compound, symmetry, case, functional, remark, result
Pt3Ni2Al, #65, -, PBEsol, -, formation energy -0.45 eV/atom
HfZr3Nb, P-1, "(010) surface, 14.0 Å film", r²SCAN, -, density of states within about 0.2 eV of the Fermi level 1.230 states/eV per atom
tetragonal molybdenum digermanide, -, "Mn(Mo) defect, substituted fraction x = 1/9", LDA, doubtful: it includes the strain energy of another functional's geometry, substitution energy 1.23 eV
molybdenum oxide tetrachloride, #79, "F(O) defect, substituted fraction x = 1/4", rVV10, -, substitution energy -0.28 eV